{"compound": "the gas-phase dissociative electron attachment e⁻ + CrO2(NH2)2 → CrO2(NH2)⁻ + NH2", "method": "B2GP-PLYP-D3(BJ)//ωB97X-D3(BJ)", "remark": "not checked against measurements; the double hybrid and the other functionals disagree; a structure keeps a stray imaginary mode", "minimum energy thermochemically required for the reaction at 0 K [eV]": 2.04}